ωB97M-V//ωB97X-D3(BJ) gives the gas-phase dissociation HfF(NMe2)3⁺ → HfF(NMe2)2 + NMe2⁺ (remark: not checked against measurements; a ground state's spin is unsure; the ion is taken intact, though it has a lower isomer) a ΔE_diss(0 K) of 5.61 eV. CCSD(T)//ωB97X-D3(BJ) gives gaseous RuO3 (name: ruthenium trioxide) a vertical ionization energy of 10.91 eV.